Computed values

With RPBE on rescaled r²SCAN geometries, we obtain for F bound to the Zr vacancy in cubic ZrN (zirconium nitride) in Fm-3m, No. 225 (F adjacent to 3 Zr and 4 N, including the cost of creating the Zr vacancy, relative to gas-phase F2 and pure zirconium) (remark: not checked against measurements) a dissolution energy neglecting zero-point vibrations of 1.37 eV and an E_sol incl. r2SCAN ZPE of 1.42 eV.